First-principles data

A (110) surface slab of EuO (europium oxide) (roughly 9 Å in thickness, outermost Eu sites occupied by Ce) was studied in DFT (PBEsol), where its WF equals 2.44 eV.
The (100) surface of WMo2 (Fmmm) (7.8 Å film) was studied in r2SCAN meta-GGA, where its WF equals 4.05 eV.
Within DFT (PBEsol), the (110) surface of cubic Mn3Ga (Fm-3m) (6.0 Å film) (remark: not the ground state; doubtful) is found to have a WF of 4.80 eV.
The (100) surface of GaAl (Aem2) (18.3 Å film) was studied in DFT (PBE), where its WF equals 4.16 eV.
Within PW91, the (101) surface of CuO (P42/mmc) (10.2 Å film) is found to have a WF of 5.54 eV. Measurements on CuO (C2/c) find a work function of 5.34 eV (photoelectric threshold of semiconductor, surface possibly not fully clean).
Within DFT (PBEsol), the (010) surface plane of Hf2ZrMoC4 (hafnium zirconium molybdenum carbide) (C2/m) (6.5 Å slab) is found to have a WF of 3.41 eV.
The (110) surface of ZrVC2 (P4/mmm) (6.7 Å film) was studied in DFT (PBEsol), where its WF equals 3.43 eV.
Within DFT-LDA, the (010) surface of TiMo (Cmmm) (18.4 Å film) is found to have a WF of 4.92 eV.